Task: estimate the r²SCAN result for UCuSb2 [P21/m].
Answer: volume per atom 23.4 A^3/atom

Q: What does r²SCAN give for Zr35N40S [P1] (no spin)?
A: The theoretical band gap is 0.00 eV.

Q: What does r²SCAN give for LuTa3O9 [P21/m]?
A: The self-trapped electron level depth is 0.74 eV and the electron self-trapping energy is 0.17 eV.

Task: estimate the r2SCAN+U, scaled to measurement result for Mg₂ZnS₃ [Cmc2₁, #36] (ion: Mn2+, site: Zn).
Answer: r2SCAN+U-derived photon energy of Mn(II) emission 2.29 eV

Task: estimate the r²SCAN result for Ag₃Au₂Sn [R32, #155].
Answer: volume per atom 18.3 A^3/atom

Task: estimate the HSE result for Ba₃Ga₃SbSi₂O₁₄ [P321, #150].
Answer: theoretical minimum direct energy gap 5.46 eV and theoretical SOC-corrected band gap 5.36 eV

Q: What does GGA-PBEsol give for La7GaNb24O72 [P1]?
A: The volume per atom is 13.8 A^3/atom.

Q: What does r2SCAN+D4 give for AuBi₂ [P3̄m1, #164]?
A: The volume per atom is 28.1 A^3/atom.

Experiment gives TiO(SO4) (phase not stated) a formation enthalpy of -2.4238 eV/atom (298 K).
Q: What does r²SCAN give for TiO(SO₄) [C2/c, #15]?
A: The heat of formation is -2.22 eV/atom.

Task: estimate the r²SCAN result for interstitial Cu in SrLaNi8B2 [P6/mmm] (remark: with the framework broken).
Answer: Cu binding energy (one added atom) -1.91 eV

Task: estimate the r²SCAN result for SrCa₃Cu [P2₁/m, #11].
Answer: D_calc 2.32 g/cc, E_hull (compound itself excluded from the hull) 50 meV atom⁻¹, cohesive energy (E_coh) 2.39 eV/atom and density of states at the Fermi energy 0.93 per eV per atom

Task: estimate the r²SCAN result for Zn3TeS2 [Cc].
Answer: me* 0.17 m0

Q: What does DD-r2SCANH with spin-orbit coupling give for Zn₂SiTe₄ [I4̄, #82]?
A: The lowest direct band-to-band transition energy minus band gap in DD-r2SCANH is 0.20 eV.

Task: estimate the r²SCAN result for Zr₂Ni₃ [Fdd2, #43].
Answer: theoretical band gap 0.00 eV

Q: What does r²SCAN give for a (130)-oriented BaZnO₂ surface [Cmcm, #63]?
A: The surface formation energy is 0.65 J m-2.

Task: estimate the r2SCAN+D4 result for Bi₂Se [P3̄m1, #164].
Answer: total magnetic moment per atom 0.00 μ_B/atom

Q: What does r2SCAN+rVV10 give for AgIn₃As₂Se₂ [Fmm2, #42]?
A: The volume per atom is 27.9 A^3/atom.

Task: estimate the r2SCAN+rVV10 result for a (0001)-oriented NaYbSe₂ surface [R3̄m, #166].
Answer: WF 3.28 eV

Q: What does r²SCAN give for a (211)-oriented D03 Cu₃Al surface?
A: The WF is 4.56 eV.

Task: estimate the r²SCAN result for La₃Ni₆Al₂ [Im3̄m, #229].
Answer: theoretical band gap 0.00 eV

Q: What does r2SCAN+rVV10 give for alpha-TiNBr?
A: The theoretical band gap is 0.90 eV.

Task: estimate the r²SCAN result for Hf₄Co₂In₃Ga₂ [P2/m, #10].
Answer: total magnetic moment per atom 0.00 μ_B/atom

Task: estimate the r2SCAN+rVV10 result for Hf₃ZrC₂ [R3̄m, #166].
Answer: theoretical band gap 0.00 eV

Task: estimate the r²SCAN result for PbY₅Te₄ [I4/m, #87].
Answer: D_calc 6.48 g/cc, E_hull (compound itself excluded from the hull) 8 meV atom⁻¹, cohesive energy (E_coh) 4.67 eV/atom and density of states at the Fermi energy 0.44 per eV per atom

Task: estimate the r²SCAN result for a (100)-oriented BiAl₂S₄ surface [P4/nnc, #126].
Answer: E_vac − E_VBM 6.59 eV

Q: What does r²SCAN give for ScZr [P6̄m2, #187]?
A: The shear modulus G is 41 GPa and the Young's modulus of elasticity is 104 GPa.

Q: What does r²SCAN give for Mg₁₆Hf₇NbO₃₂ [C2/m, #12] (remark: the magnetic order is undecided)?
A: The highest magnetic moment on any atom is 0.45 Bohr magnetons, the saturation magnetisation μ_0M_s is 0.02 T and the magnetic energy difference ΔE = E_other − EFM (lowest-energy other order) is 0.0 meV per magnetic atom.

Q: What does r²SCAN give for SmBi3O6 [Ia-3]?
A: The shear modulus G is 21 GPa and the Young's modulus of elasticity is 60 GPa.

Task: estimate the r²SCAN result for UHf₂N₄ [Cmcm, #63].
Answer: total magnetic moment per atom 0.00 μ_B/atom

Task: estimate the r²SCAN result for Y₁₆Rh₁₅Sn [Fm3̄m, #225].
Answer: heat of formation -0.84 eV/atom

Q: What does r²SCAN give for a (210)-oriented Y₇MoNi₈Bi₈ surface [F4̄3m, #216]?
A: The surface formation energy is 1.11 J m-2.

Task: estimate the r2SCAN+rVV10 result for Zr₂NbGe₂ [P4/mbm, #127].
Answer: D_calc 7.61 g/cc, E_hull (compound itself excluded from the hull) 15 meV atom⁻¹, cohesive energy (E_coh) 6.23 eV/atom and density of states at the Fermi energy 0.38 per eV per atom